{"compound": "C3F3BrN2S3", "space_group": "P2_1/m", "method": "r2SCAN+D3(BJ)", "remark": "doubtful", "hole mass (harmonic mean over directions) [m_e]": 2.541}
{"compound": "GaVO4", "space_group": "P1", "method": "SOGGA", "hole mass (harmonic mean over directions) [m_e]": 4.071}
{"compound": "ZnPbTe2", "space_group": "R3m", "system": "under biaxial strain of +2% in the (0001) plane", "method": "r2SCAN+D3(BJ)", "hole mass (harmonic mean over directions) [m_e]": 0.410, "energy relative to the unstrained cell [meV/atom]": 5.575, "mean in-plane stress, positive in tension [GPa]": 1.187}
{"compound": "vanadium pentoxide (V2O5)", "space_group": "Pbam", "system": "shear strain of +3% between the [010] and [001] directions", "method": "GGA-PBEsol", "remark": "doubtful: it relaxed to a cell whose proportions differ from the given one's by over 8%", "hole mass (harmonic mean over directions) [m_e]": 2.697, "energy relative to the unstrained cell [meV/atom]": 1.172, "shear stress [GPa]": 0.897}
{"compound": "ordered In0.1Ga0.1Al0.8As0.4P0.6", "space_group": "Pm", "method": "GLLB-SC", "hole mass (harmonic mean over directions) [m_e]": 0.333}
{"compound": "AuYTe2", "space_group": "P-3m1", "method": "r²SCAN", "remark": "doubtful: the gap is so narrow that the bands may be inverted", "hole mass (harmonic mean over directions) [m_e]": 0.191}
{"compound": "POF", "space_group": "P2_1", "system": "+1.2% [001] uniaxial strain", "method": "rVV10", "remark": "doubtful", "hole mass (harmonic mean over directions) [m_e]": 1.187}
{"compound": "Hf3Pb2CaO9", "space_group": "Cmmm", "system": "P = 4.5 GPa", "method": "vdW-DF-cx", "remark": "doubtful", "hole mass (harmonic mean over directions) [m_e]": 1.633}
{"compound": "ordered Hf0.5Zr0.5Si2C3", "space_group": "Cm", "system": "under biaxial strain of +1% in the (001) plane", "method": "GGA-PBEsol", "hole mass (harmonic mean over directions) [m_e]": 0.893, "energy relative to the unstrained cell [meV/atom]": 1.832, "mean in-plane stress, positive in tension [GPa]": 2.569}
{"compound": "NS3F", "space_group": "Pc", "method": "GLLB-SC", "remark": "doubtful", "hole mass (harmonic mean over directions) [m_e]": 3.535}
{"compound": "GaB4As3PSb", "space_group": "P1", "system": "under biaxial strain of +2% in the (100) plane", "method": "r²SCAN", "hole mass (harmonic mean over directions) [m_e]": 0.222, "energy relative to the unstrained cell [meV/atom]": 10.71, "mean in-plane stress, positive in tension [GPa]": 5.364}
{"compound": "VCu2NaTe4", "space_group": "P-42m", "method": "vdW-DF3-opt1", "hole mass (harmonic mean over directions) [m_e]": 0.487}